DFT results

Pt₂Sb₂SnTe₆ [R3m, No. 160], biaxial ε∥ = -2%, (0001) plane by rev-vdW-DF2 => D(E) averaged from about 0.4 eV below to about 0.4 eV above EF 0.489 states/eV per atom, ΔE vs. the undeformed cell 2.864 meV/atom, direction-averaged in-plane stress σip (positive for tension) -0.982 GPa
Sr₅Al₉ intermetallic [R3̄m, No. 166], biaxial ε∥ = +1%, (0001) plane by vdW-DF2 => D(E) averaged from about 0.4 eV below to about 0.4 eV above EF 0.448 states/eV per atom